Simulation summary

Calculations on lithium hexafluorogermanate in P321 with DFT (r2SCAN) yield an average Bader volume of Li of 3.0 Å3, an average Bader volume of Ge of 5.4 Å3 and an average Bader volume of F of 13.5 Å3.

Calculations on HfCu2TeS2 in C2/m with DFT (r2SCAN) yield a first-neighbor distance r(Cu–S) of 2.31 angstrom, a first-neighbor distance r(Hf–S) of 2.41 angstrom and a first-neighbor distance r(Cu–Te) of 2.56 angstrom.

Calculations on Zn2CoCr in P4mm with DFT (r2SCAN) yield a maximum spin moment within an atomic sphere of 2.69 Bohr magnetons.

With DFT (r2SCAN), we obtain for Cd2Tb in P6/mmm a λ_dip (reflectance) of 440 nm and a reflectance at the dip of 42 %.